Computed values

A Ga atom (bonded to 4 O at 1.82 to 1.88 Å) (the higher in coupling of 2 such) in amorphous InGaZnO4 with a low mass density of 5.24 g cm⁻³ (quenched, defect-free, sample ID 3) was studied in HSE06 on r2SCAN geometries (remark: such values missed their lab check; a learned potential made the glass), where its ⁷¹Ga quadrupolar coupling constant C_Q equals 16.4 MHz.